DFT results

hybrid DFT (HSE06) gives orthorhombic Ca₂InMg₃Zn₄ [C222] a formation energy from the elements of -0.19 eV/atom.